Calculated properties

Q: What does GGA-PBEsol give for an iridium dopant on a palladium site (Ir<sub>Pd</sub>) in PdF<sub>4</sub> (I4<sub>1</sub>md) (sublattice concentration 1/8) (remark: doubtful: two programs disagree under PBEsol)?
A: The ΔE<sub>sub</sub> is -1.1 eV.

Q: What does DFT-LDA give for a sodium dopant on a magnesium site (Na<sub>Mg</sub>) (site 1 of 3) in Mg<sub>3</sub>CdZn<sub>2</sub>S<sub>6</sub> (Cm) (sublattice concentration 1/9) (remark: doubtful: it includes the strain energy of another functional's geometry)?
A: The ΔE<sub>sub</sub> is 2.7 eV.

Q: What does r²SCAN give for a tellurium dopant on an antimony site (Te<sub>Sb</sub>) (site 3 of 3) in In<sub>2</sub>Al<sub>4</sub>As<sub>3</sub>Sb<sub>3</sub> (P3m1) (sublattice concentration 1/12) (remark: doubtful)?
A: The ΔE<sub>sub</sub> is 0.1 eV.

Q: What does vdW-DF3-opt1 give for an antimony dopant on a phosphorus site (Sb<sub>P</sub>) in SrRhPF (P4/nmm) (sublattice concentration 1/8) (remark: doubtful: it includes the strain energy of another functional's geometry)?
A: The ΔE<sub>sub</sub> is 0.9 eV.

Task: estimate the r2SCAN+D3(BJ) result for a tellurium dopant on a bromine site (Te<sub>Br</sub>) (site 3 of 3) in Sc<sub>2</sub>H<sub>2</sub>ClBr<sub>3</sub> (P3m1) (sublattice concentration 1/12).
Answer: ΔE<sub>sub</sub> 2.9 eV

Task: estimate the HSE result for a rhenium dopant on a tantalum site (Re<sub>Ta</sub>) (7-fold site) in Ta<sub>3</sub>B<sub>4</sub> (Immm) (sublattice concentration 1/15).
Answer: ΔE<sub>sub</sub> 1.7 eV

Q: What does r2SCAN+rVV10 give for Hg substituting for Cd (site 4 of 7) in Cd7Se2Te5 (R3m) (1 in 21) (remark: doubtful: it includes the strain energy of another functional's geometry)?
A: The ΔE<sub>sub</sub> is 0.9 eV.

Q: What does r²SCAN give for a platinum dopant on a titanium site (Pt<sub>Ti</sub>) in TiPdGe (P31m) (sublattice concentration 1/9)?
A: The ΔE<sub>sub</sub> is 1.6 eV.